Calculated properties

Task: estimate the r2SCAN result for BaAgAu4In2 (space group R-3m).
Answer: single-crystal elastic constant C11 106 GPa, single-crystal elastic constant C12 64.8 GPa, single-crystal elastic constant C13 47.2 GPa, single-crystal elastic constant C33 79.6 GPa, single-crystal elastic constant C44 15.0 GPa and single-crystal elastic constant C14 -15.3 GPa

Task: estimate the r2SCAN+rVV10 result for BaRh2F12 (space group P-1).
Answer: single-crystal elastic constant C24 3.5 GPa, single-crystal elastic constant C25 -2.1 GPa, single-crystal elastic constant C26 -3.4 GPa, single-crystal elastic constant C34 -5.6 GPa, single-crystal elastic constant C35 3.2 GPa and single-crystal elastic constant C36 4.5 GPa

Task: estimate the r2SCAN result for MgGa2S4 (space group I-42m).
Answer: single-crystal elastic constant C11 72.9 GPa, single-crystal elastic constant C12 55.2 GPa, single-crystal elastic constant C13 29.2 GPa, single-crystal elastic constant C33 63.0 GPa, single-crystal elastic constant C44 26.0 GPa and single-crystal elastic constant C66 54.4 GPa

Q: What does r2SCAN give for CrMnP2 (space group Pmn2_1)?
A: The single-crystal elastic constant C44 is 117 GPa, the single-crystal elastic constant C55 is 63.1 GPa and the single-crystal elastic constant C66 is 91.3 GPa.

Task: estimate the r2SCAN result for La6AlSn (space group P4/mmm).
Answer: single-crystal elastic constant C11 62.7 GPa, single-crystal elastic constant C12 29.9 GPa, single-crystal elastic constant C13 29.2 GPa, single-crystal elastic constant C33 65.7 GPa, single-crystal elastic constant C44 29.8 GPa and single-crystal elastic constant C66 29.1 GPa

Task: estimate the r2SCAN+rVV10 result for α-As2Te3 (space group C2/m).
Answer: single-crystal elastic constant C11 39.5 GPa, single-crystal elastic constant C12 8.2 GPa, single-crystal elastic constant C13 8.9 GPa, single-crystal elastic constant C22 92.6 GPa, single-crystal elastic constant C23 25.6 GPa and single-crystal elastic constant C33 43.2 GPa

Task: estimate the r2SCAN+U result for V(SO4)F (space group P-1).
Answer: single-crystal elastic constant C11 106 GPa, single-crystal elastic constant C12 25.4 GPa, single-crystal elastic constant C13 27.6 GPa, single-crystal elastic constant C22 133 GPa, single-crystal elastic constant C23 39.3 GPa and single-crystal elastic constant C33 134 GPa

Task: estimate the r2SCAN result for PdSi (space group P4/nmm).
Answer: single-crystal elastic constant C11 184 GPa, single-crystal elastic constant C12 155 GPa, single-crystal elastic constant C13 123 GPa, single-crystal elastic constant C33 339 GPa, single-crystal elastic constant C44 87.1 GPa and single-crystal elastic constant C66 110 GPa

Q: What does r2SCAN+rVV10 give for Sn4AsTe2Se (space group P2/m)?
A: The single-crystal elastic constant C11 is 88.2 GPa, the single-crystal elastic constant C12 is 34.2 GPa, the single-crystal elastic constant C13 is 42.2 GPa, the single-crystal elastic constant C22 is 88.6 GPa, the single-crystal elastic constant C23 is 45.1 GPa and the single-crystal elastic constant C33 is 77.7 GPa.

Q: What does r2SCAN+U give for MnSn2O6 (space group P4_2/mnm)?
A: The single-crystal elastic constant C11 is 273 GPa, the single-crystal elastic constant C12 is 188 GPa, the single-crystal elastic constant C13 is 147 GPa, the single-crystal elastic constant C33 is 459 GPa, the single-crystal elastic constant C44 is 111 GPa and the single-crystal elastic constant C66 is 211 GPa.

Q: What does r2SCAN+rVV10 give for Sb2S3 (space group C2/m)?
A: The single-crystal elastic constant C11 is 21.1 GPa, the single-crystal elastic constant C12 is 8.0 GPa, the single-crystal elastic constant C13 is 12.3 GPa, the single-crystal elastic constant C22 is 75.6 GPa, the single-crystal elastic constant C23 is 18.9 GPa and the single-crystal elastic constant C33 is 30.0 GPa.

Q: What does r2SCAN give for Zr3Ga7 (space group C2/m)?
A: The single-crystal elastic constant C44 is 80.2 GPa, the single-crystal elastic constant C55 is 65.8 GPa, the single-crystal elastic constant C66 is 62.5 GPa, the single-crystal elastic constant C15 is 5.3 GPa, the single-crystal elastic constant C25 is 2.3 GPa and the single-crystal elastic constant C35 is -10.2 GPa.

Q: What does r2SCAN give for Y2CoNiGa4 (space group Amm2)?
A: The single-crystal elastic constant C44 is 36.1 GPa, the single-crystal elastic constant C55 is 54.3 GPa and the single-crystal elastic constant C66 is 92.9 GPa.

Task: estimate the r2SCAN+rVV10 result for SnTaSe4 (space group C2/m).
Answer: single-crystal elastic constant C46 -14.8 GPa

Task: estimate the r2SCAN result for Sc2GeO5 (space group C2/c).
Answer: single-crystal elastic constant C46 2.0 GPa

Q: What does r2SCAN give for BaPt4As6 (space group C2/c)?
A: The single-crystal elastic constant C44 is 41.9 GPa, the single-crystal elastic constant C55 is 48.4 GPa, the single-crystal elastic constant C66 is 93.4 GPa, the single-crystal elastic constant C15 is 3.3 GPa, the single-crystal elastic constant C25 is -2.1 GPa and the single-crystal elastic constant C35 is -6.5 GPa.

Q: What does r2SCAN give for FeCo2 (space group I4/mmm)?
A: The single-crystal elastic constant C11 is 307 GPa, the single-crystal elastic constant C12 is 145 GPa, the single-crystal elastic constant C13 is 146 GPa, the single-crystal elastic constant C33 is 311 GPa, the single-crystal elastic constant C44 is 156 GPa and the single-crystal elastic constant C66 is 155 GPa.

Task: estimate the r2SCAN+rVV10 result for K2US3 (space group C2/m).
Answer: single-crystal elastic constant C11 78.6 GPa, single-crystal elastic constant C12 26.7 GPa, single-crystal elastic constant C13 22.1 GPa, single-crystal elastic constant C22 78.3 GPa, single-crystal elastic constant C23 21.8 GPa and single-crystal elastic constant C33 60.5 GPa

Q: What does r2SCAN give for CaPt2InGe (space group P4/nmm)?
A: The single-crystal elastic constant C11 is 126 GPa, the single-crystal elastic constant C12 is 75.6 GPa, the single-crystal elastic constant C13 is 108 GPa, the single-crystal elastic constant C33 is 173 GPa, the single-crystal elastic constant C44 is 31.7 GPa and the single-crystal elastic constant C66 is 8.1 GPa.

Q: What does r2SCAN give for Ba4Ga3Ge (space group Pmm2)?
A: The single-crystal elastic constant C44 is 14.4 GPa, the single-crystal elastic constant C55 is 12.3 GPa and the single-crystal elastic constant C66 is 25.2 GPa.

Task: estimate the r2SCAN+U+rVV10 result for C6H10CoN2O8 (space group C2/c).
Answer: single-crystal elastic constant C46 3.1 GPa

Task: estimate the r2SCAN+rVV10 result for AgPb2Br5 (space group C2/c).
Answer: single-crystal elastic constant C11 55.0 GPa, single-crystal elastic constant C12 25.9 GPa, single-crystal elastic constant C13 31.8 GPa, single-crystal elastic constant C22 40.2 GPa, single-crystal elastic constant C23 32.8 GPa and single-crystal elastic constant C33 54.3 GPa

Q: What does r2SCAN give for ordered Zr0.25Ti0.75 (space group Cmcm)?
A: The single-crystal elastic constant C11 is 169 GPa, the single-crystal elastic constant C12 is 79.4 GPa, the single-crystal elastic constant C13 is 74.9 GPa, the single-crystal elastic constant C22 is 171 GPa, the single-crystal elastic constant C23 is 70.7 GPa and the single-crystal elastic constant C33 is 183 GPa.

Task: estimate the r2SCAN result for MoIrSi (space group Pnma).
Answer: single-crystal elastic constant C11 382 GPa, single-crystal elastic constant C12 206 GPa, single-crystal elastic constant C13 187 GPa, single-crystal elastic constant C22 430 GPa, single-crystal elastic constant C23 188 GPa and single-crystal elastic constant C33 513 GPa